Simulation summary

Crystal	Symmetry	Method	Result
LaAu2In	P63/mmc	r2SCAN	n(La 5d) per atom summed over filled states 2.2; occupied La 5d band center relative to the Fermi level -2.79 eV; n(La 4f) per atom summed over filled states 0.2; occupied La 4f band center relative to the Fermi level -2.34 eV; n(Au 5d) per atom summed over filled states 9.6; occupied Au 5d band center relative to the Fermi level -4.78 eV
LaNiPdGa	P-6m2	r2SCAN	n(La 5d) per atom summed over filled states 2.1; occupied La 5d band center relative to the Fermi level -2.47 eV; n(La 4f) per atom summed over filled states 0.2; occupied La 4f band center relative to the Fermi level -1.99 eV; n(Ni 3d) per atom summed over filled states 8.9; occupied Ni 3d band center relative to the Fermi level -1.74 eV
Fe4CoIr	C2/m	r2SCAN	n(Fe 3d) per atom summed over filled states 6.7; occupied Fe 3d band center relative to the Fermi level -3.10 eV; n(Co 3d) per atom summed over filled states 7.7; occupied Co 3d band center relative to the Fermi level -2.82 eV; n(Ir 5d) per atom summed over filled states 8.1; occupied Ir 5d band center relative to the Fermi level -3.52 eV
LiSbSiO5	C2/c	r2SCAN	n(Sb 5s) per atom summed over filled states 0.6; VBM-referenced center of mass of the occupied Sb 5s partial DOS -8.72 eV; n(Sb 5p) per atom summed over filled states 1.1; VBM-referenced center of mass of the occupied Sb 5p partial DOS -5.28 eV; n(Si 3p) per atom summed over filled states 0.9; VBM-referenced center of mass of the occupied Si 3p partial DOS -4.17 eV
NbRhCuIn	F-43m	r2SCAN	n(Nb 4d) per atom summed over filled states 4.3; VBM-referenced center of mass of the occupied Nb 4d partial DOS -2.39 eV; n(Rh 4d) per atom summed over filled states 8.3; VBM-referenced center of mass of the occupied Rh 4d partial DOS -2.79 eV; n(Cu 3d) per atom summed over filled states 9.7; VBM-referenced center of mass of the occupied Cu 3d partial DOS -3.05 eV
InSbS3	Pnma	r²SCAN+rVV10	n(S 3p) per atom summed over filled states 4.6; VBM-referenced center of mass of the occupied S 3p partial DOS -2.28 eV
Li2HgPdBr6	P1	r²SCAN+rVV10	n(Hg 5d) per atom summed over filled states 9.9; VBM-referenced center of mass of the occupied Hg 5d partial DOS -6.28 eV; n(Pd 4d) per atom summed over filled states 8.9; VBM-referenced center of mass of the occupied Pd 4d partial DOS -1.68 eV; n(Br 4p) per atom summed over filled states 5.5; VBM-referenced center of mass of the occupied Br 4p partial DOS -2.27 eV
CaPd5P2	Immm	r2SCAN	n(Pd 4d) per atom summed over filled states 9.2; occupied Pd 4d band center relative to the Fermi level -3.36 eV; n(P 3p) per atom summed over filled states 3.7; occupied P 3p band center relative to the Fermi level -4.80 eV